Task: estimate the DFT-LDA result for K5Na3O4 (Imm2) (remark: doubtful: it includes the strain energy of another functional's geometry).
Answer: energy relative to the composition-weighted average of K₂O and Na₂O in their P42/mnm forms 13.66 meV per atom

Q: What does GGA-PBEsol give for NaK₇O₄ (Imm2)?
A: The energy relative to the composition-weighted average of K₂O and Na₂O in their P42/mnm forms is 9.675 meV per atom.

Q: What does PBEsol+D3(BJ) give for KNaO (Cmmm) (remark: doubtful: it includes the strain energy of another functional's geometry)?
A: The energy relative to the composition-weighted average of K₂O and Na₂O in their P42/mnm forms is 11.66 meV per atom.